According to HSE06, Mg on Si's site next to S on O's site in alpha-quartz SiO2 [P3221] (charge +1, spin 1/2, about C1 symmetry) (remark: this charge is never the stable one) has a net spin magnetization summed over all Mg sites of 0.00 electrons, a net spin magnetization summed over all O sites of 0.31 electrons, a net spin magnetization summed over all S sites of 0.68 electrons and a net spin magnetization summed over all Si sites of 0.01 electrons.